Computed values

compound; symmetry; system; theory; remark; result
gas-phase ion-pair formation e⁻ + LaH(OiPr)2 → La(OiPr)2⁺ + H⁻ + e⁻; -; -; B2GP-PLYP-D3(BJ)//ωB97X-D3(BJ); not checked against measurements; thermochemical threshold energy at 0 K 6.85 eV
Cl2 adsorbed on bare bixbyite Y2O3(111); -; coverage 0.52 per nm², reacted: split into Cl (on O) and Cl (on Y), 1 Cl-Cl bond opened; r2SCAN+rVV10; "not checked against measurements; other products may be lower"; reactive adsorption energy from the gas (negative if exothermic) -2.86 eV
CdTe; F-43m; (100) biaxial tension, equal in-plane strains, zero out-of-plane normal stress; r²SCAN; -; "mean in-plane true stress (at 12% biaxial strain) 3.45 GPa; mean in-plane true stress (at 14% biaxial strain) 4.01 GPa; mean in-plane true stress (at 16% biaxial strain) 4.68 GPa; mean in-plane true stress (at 18% biaxial strain) 5.45 GPa"
B-doped silica glass with B/Si = 4/15 (simulated as Si30B8O72); -; reaction B-O + HCl → B-Cl + H-O of one molecule with one B-O bond, product structure for a typical bond of length 1.36 Å, where the B under attack has 3 O neighbors and the departing O has 1 B and 1 Si, at 143° to the bond; r2SCAN+rVV10; the glass is a bond-switching model; "Bader charge of the attacked B 2.33 e; Bader charge of the leaving O -1.45 e; Bader charge of the molecule's Cl -0.73 e; Bader charge of the transferred H 0.66 e"
aqueous cleavage of the Si-Sb bond of SiH2(OH)-SbH2 (a cluster model of antimony-doped silicon) by HF2⁻ with NH4⁺; -; reactants plus 3 explicit H2O, preformed etchant complex conc. 1 M, associative mechanism; r2SCAN-D4/SMD//B3LYP-D4; this method missed its lab check; "Gibbs energy barrier at 25 °C (largest rise from the reactants or any minimum reached first) 45.3 kJ/mol; log10 of the Eyring rate per bond in s⁻¹ (25 °C, 1 mol/L of preassociated etchant) 4.9"
H-terminated Ge(100)-(2×1) (one H per dimer atom); -; etch step (*Ge)2(*GeH)Ge• + NF3(g) → (*Ge)2(*GeH)GeF + NF2(g) (the dangling bond taking F from NF3), simulation cell of 1.28 nm²; r2SCAN+rVV10; -; "Ge-F distance at the transition state (a bond that the reaction forms) 2.57 Å; F-N distance at the transition state (a bond that the reaction breaks) 1.56 Å; lower bound on the transition state's imaginary frequency 447 cm-1"
vitreous TiSi2O6; -; one triplet O2 molecule, deepest energy well in a single cell, centered 3.2 Å from the closest atom of the undisturbed matrix, with a closest contact of 2.95 Å between O and Ti; rev-vdW-DF2 on r2SCAN+rVV10 geometries; "not checked against measurements; a learned potential made the glass; bonds of the glass change; the search can miss sites where the gas takes an electron or reacts"; solution energy (from the free gas, negative if bound) -0.31 eV
substrate-free Hf0.5Zr0.5O2 film 6 cation layers thick, cut parallel to the (-111) plane of the monoclinic P21/c crystal; -; Hf and Zr in alternate planes, bare, doped with 1 Ce for Hf per 44 Å² cell, dopants in the middle layers; LDA on r2SCAN+rVV10 geometries; not checked against measurements; "solution energy (taking up fluorite CeO2 and giving off monoclinic HfO2) 0.800 eV per Ce; magnitude of the change on doping in the vacuum-level step 0.08 eV"
dissociation of adsorbed (CH3)2NNH2 to adsorbed CH3N(CH2)NH2 and H on Ir(111) with 3.1 preadsorbed acetylacetonate ligands per nm²; -; 1.61 nm² cell, acac: acetylacetonate; RPBE//rev-vdW-DF2; "the layer has a lower arrangement that the search missed; the layer rearranges into a higher form than its reference, and a lower one may exist; the search may have missed a lower arrangement of the layer; it binds differently on the clean surface; the clean surface's cell may differ in width"; energy of the transition state less that on the clean surface, both relative to the gas 2.36 eV
wurtzite-phase Zn0.67Mg0.33O (0001) layer between two grounded Zr-terminated ZrB2 (0001) contacts; -; 8 cation planes thick, ordered alloy with zigzag chains of the rarer cation, AlB2-type ZrB2 strained to fit the film, single domain, at the interface that the polarization points away from; r2SCAN+rVV10; "not checked against measurements; an interface reacted"; "areal density of contacts from the film's O to the electrode's Zr 25.7 per nm²; shortest length of contacts from the film's O to the electrode's Zr 2.07 Å; mean length of contacts from the film's O to the electrode's Zr 2.33 Å; areal density of contacts from the film's Zn to the electrode's Zr 22.0 per nm²; shortest length of contacts from the film's Zn to the electrode's Zr 2.99 Å; mean length of contacts from the film's Zn to the electrode's Zr 3.25 Å"
bond cleavage in SiHCl3* giving SiCl3* + H* on Si-terminated C54-TiSi2(111) after preadsorption of 13.2 F atoms nm⁻²; -; in-plane cell area 1.36 nm²; optB88-vdW//rev-vdW-DF2; "the same calculation in rev-vdW-DF2 missed its lab check on clean surfaces' barriers; the barrier may be too high, as the path starts above the reactants' lowest state; the surface itself rearranges; counts from the reactant's rearranged layer; the top may be too high, as its layer is in a higher form than the reactant's; the search may have missed a lower arrangement of the layer; may include a further rebuilding of the surface; the layer is metastable"; energy of the transition state relative to the gas-phase reactant 1.69 eV
amorphous mixed oxide of indium, gallium and zinc in the atomic proportions 1:2:1; -; O atom (neighbours Ga at 1.85 Å (which has 4 O), Ga at 1.87 Å (5 O), Zn at 2.00 Å (4 O), Ga at 2.14 Å (5 O)), pristine, quenched model 7, 1 eV broadening, energies calibrated against the measured ZnO peak; LAK with a full core hole on r2SCAN geometries; "not checked against measurements; a learned potential made the glass"; "peak cross-section of the O K-edge absorption (1st of 3 peaks) 1.08 Mb; peak cross-section of the O K-edge absorption (2nd of 3 peaks) 1.00 Mb; peak cross-section of the O K-edge absorption (3rd of 3 peaks) 0.48 Mb"
a shorted capacitor of polar (Pca21) Hf0.5Zr0.5O2 (001) between Si-ended CoSi2(001) electrodes; -; 8 cation planes thick, ordered alloy, fluorite-type CoSi2 strained to fit the film, abrupt single-domain model, polarization counted from cubic fluorite, with 1/2 O removed and 1/2 N added for each outermost cation at its top interface; r2SCAN+rVV10; "not checked against measurements; the electrode is strained by up to 5.1%; such voltages were far off in lab checks, mostly with the wrong sign"; built-in voltage (top electron barrier minus bottom, at zero displacement field) 0.21 V
Si-Ge bond breaking by HF2⁻(aq) in SiGe modeled as a SiF3-Ge(GeH3)3 cluster; -; extra explicit waters: 3, etchant: 1 M, mechanism: associative; LC-ωPBE-D3(BJ)/SMD//B3LYP-D4; "this method missed its lab check; the vibrations don't confirm a saddle"; Gibbs energy of the third transition state relative to the separated reactants (Si-Ge breaks, 25 °C) 34.4 kJ/mol
Pt2Al3; P-3m1; vacancy–O complex (Vac_Al–O_i), Al vacancy on the 2d site; RPBE; "not checked against measurements; a lower pair with a displaced host atom isn't counted; only metastable, as the same atoms are lower as a pair"; "formation energy relative to that of O's most stable site (extreme Pt-rich limit, where a native defect costs no energy) 0.69 eV; formation energy relative to that of O's most stable site (extreme Al-rich limit, where a native defect costs no energy) 4.06 eV; formation energy relative to that of O's most stable site (chemical potentials midway between their two extremes) 2.10 eV"
Ru; P63/mmc; cleavage through a sheet of W on Ru sites in the (0001) plane, 3.95 W per nm² or 1 per 4 primitive cells of the plane, neutral cell, cut between atomic planes 2.13 Å apart; r2SCAN+rVV10 on r2SCAN geometries; not checked against measurements; "change in the rigid work of separation per W atom (from the pure crystal's) 0.22 eV; peak traction (in rigid separation, estimated at r2SCAN's peak opening) 43.0 GPa; relative change in the peak traction (from the pure crystal's, estimated at r2SCAN's peak opening) 2.4 %"